DFT results

When an O atom (bonded to 3 In at 2.06 to 2.09 Å) in amorphous InGaZnO4 (cooled at 3 K/ps) (defect-free, quenched sample 2) is calculated with LAK on r2SCAN geometries (remark: such values missed their lab check; a learned potential made the glass), the ¹⁷O NMR quadrupolar coupling parameter C_Q is 4.00 MHz.
We ran r2SCAN on an O atom (bonded to 3 In; 2.26 Å from the defect) at an O vacancy (charge +2; the missing O was bonded to 3 In and 1 Zn; nearest metals In at 2.4 Å, In at 2.4 Å, In at 2.5 Å, Zn at 2.5 Å and Zn at 3.2 Å) in amorphous oxide with a metal composition of In:Ga:Zn = 4:1:1 (remark: such values missed their lab check; a learned potential made the glass) and found that its ¹⁷O NMR quadrupolar coupling parameter C_Q is 4.42 MHz and its η (EFG) is 0.37.